SiF2(ads) → SiF(ads) + F(ads) on Mo(110) at a Si precoverage of 14.3 nm⁻², supercell area of 1.12 nm² by harmonic transition-state theory on rev-vdW-DF2 (remark: this method missed its lab check on clean surfaces' barriers; the saddle has no imaginary mode on a rigid slab) => log10 of the forward rate constant in s⁻¹ (200 °C) 4.5, log10 of the forward rate constant in s⁻¹ (300 °C) 5.9, log10 of the forward rate constant in s⁻¹ (400 °C) 6.8, log10 of the backward rate constant in s⁻¹ (300 °C, per site at unit coverages) 6.8, log10 of the reaction probability per collision from the gas (300 °C) 0.0
bond scission of adsorbed CH3C(C)C(CH2)CH3 that gives CH3C(CH2)C(C)CH2* and H* on ruthenium (10-15) by harmonic transition-state theory on RPBE//rev-vdW-DF2 => log10 of the forward rate constant in s⁻¹ (200 °C) 12.3, log10 of the forward rate constant in s⁻¹ (300 °C) 12.4, log10 of the forward rate constant in s⁻¹ (400 °C) 12.4, log10 of the backward rate constant in s⁻¹ (300 °C, per site at unit coverages) 7.9
the reaction AlH2Cl* → AlHCl* + H* on Ir(111) by harmonic transition-state theory on optB88-vdW//rev-vdW-DF2 (remark: the same calculation in rev-vdW-DF2 missed its lab check on barriers; a bond is so stretched that an adsorbate may be little more than its pieces) => log10 of the forward rate constant in s⁻¹ (200 °C) 12.0, log10 of the forward rate constant in s⁻¹ (300 °C) 12.2, log10 of the forward rate constant in s⁻¹ (400 °C) 12.4, log10 of the backward rate constant in s⁻¹ (300 °C, per site at unit coverages) 12.3
Ti(NH)Br + H → Ti(NH) + HBr reaction with all species adsorbed on N/Ti-terminated TiN(100) by harmonic transition-state theory on optB88-vdW//rev-vdW-DF2 (remark: the same calculation in rev-vdW-DF2 missed its lab check on barriers; freeing the products takes more than this barrier; only an estimate, as no saddle converged; a reactant or product has no intact minimum) => log10 of the forward rate constant in s⁻¹ (200 °C, per site at unit coverages) -15.9, log10 of the forward rate constant in s⁻¹ (300 °C, per site at unit coverages) -10.7, log10 of the forward rate constant in s⁻¹ (400 °C, per site at unit coverages) -7.0
bond scission of adsorbed CH3CH2CH that gives CH3CH2C* and H* on rhodium (111) by harmonic transition-state theory on r2SCAN+rVV10//rev-vdW-DF2 (remark: the same calculation in rev-vdW-DF2 missed its lab check on barriers; the slab's lower magnetic state isn't used) => log10 of the forward rate constant in s⁻¹ (200 °C) 13.0, log10 of the forward rate constant in s⁻¹ (300 °C) 13.1, log10 of the forward rate constant in s⁻¹ (400 °C) 13.1, log10 of the backward rate constant in s⁻¹ (300 °C, per site at unit coverages) 5.4